Simulation summary

crystal, symmetry, theory, mean lattice thermal conductivity at 300 K [W/(m K)], lattice thermal conductivity across the c axis at 300 K [W/(m K)], lattice thermal conductivity along the c axis at 300 K [W/(m K)], mean lattice thermal conductivity at 300 K with a single isotope of each element [W/(m K)]
BaSb₂O₆, "P-31m, trigonal", PET-OMat-S (machine-learned potential), 6.946, 8.555, 3.728, 6.992